Simulation summary

At the r2SCAN meta-GGA level, an In atom (bonded to 6 O; 3.86 Å from the defect) at interstitial H (charge +1; as a hydroxyl; nearest metals Ga at 2.4 Å, Ga at 2.5 Å, In at 2.7 Å, Ga at 2.8 Å and In at 3.5 Å) in low-density amorphous InGaZnO4 (5.53 g/cm³) (remark: such values missed their lab check, which had only other elements; a learned potential made the glass) shows a quadrupole coupling constant C_Q of ¹¹⁵In of 157 MHz and an EFG asymmetry parameter η of 0.75.